DFT results

r2SCAN+rVV10 predicts that a Na_i center in 2H-MoSe2 has a nearest-neighbour Na–Se distance, charge state +1 of 2.65 Å.